First-principles data

| compound | functional | ZPE correction to the energy of the transition state for passing through, relative to the free gas [eV] |
|---|---|---|
| one CO2 molecule on free-standing monolayer h-BN with a triangular nine-atom hole (six B and three N) whose 9 rim atoms each carry one H | r2SCAN+rVV10 | 0.014 |
| single Ar atom interacting with a free-standing graphene sheet with one C vacancy | r2SCAN+rVV10 | 0.035 |
| isolated NH$_3$ molecule on unsupported graphene with a V$_6$ pore (one hexagon removed) lined by 6 N atoms in place of C | r2SCAN+rVV10 | 0.086 |
| one helium atom on free-standing single-layer hexagonal BN containing a single boron vacancy | r2SCAN+rVV10 | 0.079 |